DFT results

Ca3Sn2N2 in P21/m was studied in r2SCAN, where its Fermi-level DOS projected onto Ca 3d orbitals (per eV per Ca atom) equals 0.098, its Fermi-level DOS projected onto Sn 5s orbitals (per eV per Sn atom) equals 0.016, its Fermi-level DOS projected onto Sn 5p orbitals (per eV per Sn atom) equals 0.34 and its Fermi-level DOS projected onto N 2p orbitals (per eV per N atom) equals 0.069.